compound & symmetry & case & functional & remark & RPBE energy of H2 fragments coadsorbed on neighboring sites [eV] \\
\hline
CsCl-type lithium auride & Pm-3m, #221 & (110) face & RPBE & on (110), next to Au & 0.34 \\
Al3C & R-3m, #166 & (10-14) face & RPBE & on (10−14), next to Al & 0.03 \\
Ta4LiKTe3 & Cmcm, #63 & (010) face & RPBE & on the K side of (010), next to Li and Te & 1.63 \\
spinel zinc chromite & - & (100) face & RPBE & on (100), next to Cr and O & 0.50 \\
GaRu3 & C2/m, #12 & (001) face & RPBE & on (001), next to Ru & -0.33 \\